[r2SCAN+rVV10] As2 Ba2 Ca1 [P2₁/c, No. 14], neutral point defect V_Ca, Ca-rich limit: formation energy = 4.23 eV
[GGA-PBEsol] Ga1 O1 Th1 [Cmcm, No. 63]: bulk modulus = 109 GPa
[r2SCAN+rVV10] Ta2FeCoGeSb [I212121], (112) surface, no spin (remark: may be polar): surface energy = 2.52 J/m2
[r²SCAN] cubic aluminum trifluoride: shear modulus = 84.4 GPa, Young's modulus = 210 GPa
[r²SCAN] Cu1 K2 O4 Si1 [Pca2₁, No. 29]: bulk modulus = 67 GPa
[r²SCAN] (010)-oriented Cu2 Ni1 Sr3 surface [Cmcm, No. 63], spin-restricted: work function = 2.22 eV
[r²SCAN] (111)-oriented Lu1 Rh1 surface [Pm3̄m, No. 221]: surface energy = 1.78 J/m2
[HSE] Bi1 K1 O6 Pb1 Te1 [R3, No. 146]: calculated least direct gap = 4.28 eV, calculated band gap with spin-orbit coupling = 3.69 eV